Simulation summary

crystal	symmetry	case	theory	result
ReWS₂Te₂	Pm	-	PBE+D3(BJ)	ρ$_{calc}$ 9.218 g/cc; mean nearest-neighbour distance 2.498 Å; lattice constant a 5.780 Å; lattice constant b 3.310 Å; c-axis length 12.98 Å; β (conventional cell) 91.40 degrees
AlAu$_{2}$Mg	P6$_{3}$/mmc	neutral Al vacancy defect (Vac$_{\mathrm{Al}}$), 32-atom cell, from the pure elements	DFT (PBE)	formation energy E$_{f}$ 1.33 eV